LDA run on Mg2HfO4 (C2/m), (010) surface, 8.2 Å film finished: ionization potential = 4.7 eV
SOGGA run on Hf3TiPd2 (P4mm), neutral Pd vacancy (13-fold site), 24-atom cell, from the pure elements (remark: doubtful: it includes the strain energy of another functional's geometry) finished: formation energy = 2.8 eV
HSE06 run on LiScC2O6 (R-3, rhombohedral) finished: calculated widest gap near the Fermi level = 6.013 eV, calculated gap between filled and empty levels = 6.013 eV
PET-OMat-S (machine-learned potential) run on ordered SrZnIn0.5Ga2.5 (C2, monoclinic) finished: shear modulus (Hill average) = 21.12 GPa, Young's modulus (Hill average) = 54.26 GPa, highest zone-centre vibration of the computed cell = 204.7 cm⁻¹, energy of mixing from SrZnIn3 and SrZnGa3 in the I4mm structure = 6.969 meV/atom, Poisson's ratio (Hill average) = 0.285, longitudinal speed of sound in a polycrystal = 3.501 km/s
r²SCAN run on scandium iridium boride Sc2Ir6B (Fm-3m, cubic), Nb_Sc defect, site fraction 1/8 finished: lattice constant a = 8.005 Å, mean distance from the doped site to its 12 nearest neighbours = 2.795 Å, change in volume per atom = -0.235 %
PBEsol run on yttrium nitride Y3N2 (R-3m, rhombohedral), neutral N_i defect, supercell size: 35 atoms, chemical potential limit: N-rich finished: formation energy = -3.2 eV
HSE06 run on gadolinium nickel antimonide GdNiSb (F-43m, cubic) finished: calculated widest gap near the Fermi level = 0.363 eV, calculated gap between filled and empty levels = 0.363 eV, largest spin moment on one atom = 6.918 μB
v2-sregTM run on titanium vanadium carbide TiVC (R3m, rhombohedral), (11-20) surface plane, 4.5 Å thin film finished: work function = 3.4 eV
HSE06 run on Ni6Sn7Bi intermetallic (Pm, monoclinic), Ga_Sn defect (site 5 of 7), site fraction 1/14 finished: substitution energy = 0.1 eV
r²SCAN run on BeCdSnSiP4 (I-4, tetragonal) finished: elastic Debye temperature = 412.7 K
PBEsol run on lutetium cobalt germanide LuCo2Ge2 (I4/mmm, tetragonal) finished: volume = 15 Å³ per atom
HSE06 run on CsFe2SbP (Cmcm) finished: calculated band gap = 0.0 eV
r²SCAN run on Nb2WMo (Fm-3m), (110) surface, 4.5 Å film finished: surface energy = 2.8 J/m²
vdW-DF-cx run on Ga4B2N4AsP (Cm, monoclinic) (remark: doubtful: it includes the strain energy of another functional's geometry) finished: energy of mixing from Ga2BN2P and Ga2BN2As in the Imm2 structure = 1.761 meV/atom
r²SCAN run on zirconium vanadium carbide Zr2VC (P63/mmc, hexagonal) finished: formation energy = -0.3 eV per atom
HSE12s run on Cu2GeS3(010) slab (Fdd2, orthorhombic), 16.7 Å thin film finished: ionization potential = 5.9 eV